Crystal	Space group	Theory	Remark	Result
IrS4	P21/c	r2SCAN+rVV10	-	enthalpy of formation -0.28 eV per atom
SrNi₃(CO₃)₄	R32	r2SCAN+U	-	average volume per atom 10.3 Å^3/atom
Y₂Pd₄AlSn₃	P-4m2	DFT (r2SCAN)	-	Pd–Sn nearest-neighbor distance 2.57 Å; Pd–Al nearest-neighbor distance 2.60 Å; Y–Pd nearest-neighbor distance 3.34 Å
LaUCl₆	P-6	r2SCAN+U	-	average volume per atom 26.8 Å^3/atom
Lu₂CI₂	P-3m1	r2SCAN+rVV10	-	shear modulus 26.0 GPa; Young's modulus 64.6 GPa; transverse contraction ratio 0.24; density 8.11 g/cm^3; B 35.4 GPa; universal anisotropy factor AU 4.0
MgTiPtGa	F-43m	DFT (r2SCAN)	-	single-crystal elastic constant C11 143 GPa; single-crystal elastic constant C12 127 GPa; single-crystal elastic constant C44 73.5 GPa
BaYAgS₃	C2/m	hybrid DFT (HSE06)	-	computed bandgap 1.83 eV
Ba₂InGaN	P2₁/m	r2SCAN+rVV10	metallic, and in good metals electrons carry most of the heat	ratio of bulk to shear moduli (K/G) 2.19; longitudinal sound velocity 3.33 km s⁻¹; vt 1.77 km s⁻¹; mean sound speed 1.98 km s⁻¹; Debye temperature θD 191 K; minimum lattice thermal conductivity 0.40 W m-1 K-1
AcAu₃Sc₄O₁₂	Im-3	r2SCAN with spin–orbit coupling	-	SOC-induced valence-band spin splitting 0.00 meV; coefficient α of the SOC-induced valence-band spin splitting 0.00 eV Å; conduction-band split-off energy 0.017 eV; CB spin splitting 0.00 meV; CB spin-splitting coefficient α 0.00 eV Å
ordered SrMg₀.₅Zn₁.₅	Fmmm	DFT (r2SCAN)	-	volume-specific absorption cross-section σ_abs/V of a small sphere in H₂O (400–700 nm) 41 μm²/μm³; volume-specific absorption cross-section σ_abs/V of a small sphere in H₂O (700–1350 nm) 6.6 μm²/μm³
MgSc₂NbN₄	P2/m	DFT (r2SCAN)	-	real dielectric function ε1(633 nm) 3.9; ε2 at 633 nm 1.8
PdPtGe₂	P-3m1	DFT (r2SCAN)	-	imaginary part of the interband dielectric function at 0.5 eV 35; imaginary part of the interband dielectric function at 0.75 eV 24; imaginary part of the interband dielectric function at 1 eV 20; imaginary part of the interband dielectric function at 1.25 eV 25; imaginary part of the interband dielectric function at 1.5 eV 23; imaginary part of the interband dielectric function at 2 eV 17
NbRh₆Ir₂	C2/m	DFT (r2SCAN)	-	n(Nb 4d) per atom summed over filled states 4.1; EF-referenced center of mass of the occupied Nb 4d partial DOS -3.28 eV; n(Rh 4d) per atom summed over filled states 8.2; EF-referenced center of mass of the occupied Rh 4d partial DOS -3.06 eV; n(Ir 5d) per atom summed over filled states 7.8; EF-referenced center of mass of the occupied Ir 5d partial DOS -3.45 eV
anhydrous lithium hydroxide	P4/nmm	r2SCAN+rVV10	-	density of states effective mass for electrons 0.68 mₑ; 300 K effective density of conduction-band states NC 1.4e+19 cm⁻³; energy distance from the lowest conduction band to the next 2.16 eV; hole mass 3.3 mₑ; mdh* 5.1 mₑ; hole effective density of states (Nv) at room temperature 2.9e+20 cm⁻³
Li₂Mn₃SbO₈	C2/m	hybrid DFT (HSE06)	-	computed bandgap 2.09 eV
tellurium pentoxide	P2₁	GW (G0W0 from r2SCAN)	-	computed bandgap 3.81 eV
Sc₂Rh₃Ge₅	Cmc2₁	DFT (r2SCAN)	-	Rh–Ge nearest-neighbor distance 2.40 Å; Sc–Rh nearest-neighbor distance 2.72 Å; Sc–Ge nearest-neighbor distance 2.81 Å
CaMoSiO5	C2/c	r2SCAN+U	-	enthalpy of formation -2.87 eV per atom
MnGe3I8	R-3m	hybrid DFT (HSE06)	-	computed min. direct gap 3.00 eV; computed band gap with SOC 2.76 eV
ZnIn₂VO₆	P1	r2SCAN+U	-	mean atoms-in-molecules (AIM) basin volume for Zn 9.7 Å³; mean atoms-in-molecules (AIM) basin volume for In 11.8 Å³; mean atoms-in-molecules (AIM) basin volume for V 7.1 Å³; mean atoms-in-molecules (AIM) basin volume for O 12.4 Å³
Sr₃Mn₂HfO₉	P-3m1	r2SCAN+U	-	ratio of bulk to shear moduli (K/G) 1.51; longitudinal sound velocity 7.23 km s⁻¹; vt 4.28 km s⁻¹; mean sound speed 4.74 km s⁻¹; Debye temperature θD 620 K; minimum lattice thermal conductivity 1.7 W m-1 K-1
La₃YFe₄O₁₂	Pm	r2SCAN+U shifted to the HSE06 gap	-	static refractive index n(0) 2.22; electronic contribution to the dielectric constant 4.94; refractive index at a wavelength of 589 nm 2.30; optical birefringence (λ → ∞) 0.027; birefringence at 589 nm 0.030; Abbe's number 19
C₁₂H₁₂O₃S	P-1	r2SCAN+rVV10	-	computed bandgap 3.33 eV
Y₃RhPd	P-1	DFT (r2SCAN)	-	ρλ along the worst axis 30.2 ×10⁻¹⁶ Ω m²